| compound | space group | case | method | remark | result |
|---|---|---|---|---|---|
| CuPN$_{2}$ | I$\bar{4}$2d | beryllium-on-copper substitution, substitution level 1/8 | DFT (PBEsol) | - | substitution energy E$_{sub}$ 0.29 eV |
| NaLa2RuO6 | P21/c | Mg substituting for Na, 1 in 4 | r2SCAN meta-GGA | not the ground state | net μ$_{spin}$ per cell 11 μ_B; largest on-site spin moment 1.717 μ_B |
| BaIrO$_{5}$(001) surface | P$\bar{1}$ | 13.2 Å thin film | r2SCAN meta-GGA | - | workfunction 4.85 eV |
| CaMg$_{5}$Ag$_{2}$(100) surface | Immm | 9.0 Å thin film | r²SCAN+SOC | doubtful: it includes the strain energy of another functional's geometry | γ$_{surf}$ 0.79 J m⁻² |
| MoPt2-type WPt$_{2}$ | - | - | vdW-DF3-opt2 | - | density of states within about 0.4 eV of the Fermi energy 0.513 states/eV per atom |
| zinc-blende ZnPo | - | neutral fluorine in an interstitial position, 32-atom supercell, Zn-rich conditions | DFT-LDA | - | defect formation enthalpy ΔH$_{f}$ -2.33 eV |
| Fe$_{2}$CoNi(110) surface | Pmmm | 8.1 Å thin film | vdW-DF2 | - | net spin moment 1.88 μB/atom |
| Ag$_{2}$CdSnTeS$_{2}$Se | Cm | - | PET-OMat-S+D3(BJ) (machine-learned potential) | - | ΔH$_{f}$ -0.29 eV/atom |